Simulation summary

| compound | system | theory | remark | energy barrier of the back reaction from the adsorbed products [eV] |
|---|---|---|---|---|
| LiF(100) facet | ligand transfer F* + Hacac → acac* + HF, which hands acac to a top Li atom (originally bonded to 5 F), 1.18 nm² cell | ωB97M-V//r2SCAN+rVV10 | r2SCAN+rVV10 missed its lab check on barriers; a higher saddle may lie on the way; a lower path may exist; other bonds change too; the barrier may be largely the molecule's release from another site; the saddle may be that of another motion | 0.19 |